## α-cristobalite SiO2(101) with a single-silanol density of 4.9 nm⁻², band of the bend of OH bonded to Si (mixed with the motion of the slab's own bonds; the 2nd highest in wavenumber of 3 such; one mode per cell) at the reacting site before the step Hf-O-H* + HfCl4 → Hf-O-HfCl3* + HCl (earlier: HfCl4 binds at O-H and loses Cl as HCl, then H2O replaces the grafted group's Cl with OH, releasing HCl (three times)), 1.6 nm² per periodic cell
r2SCAN+rVV10 results
remark: not checked against measurements
out-of-plane IR intensity per cell: 5.6 km/mol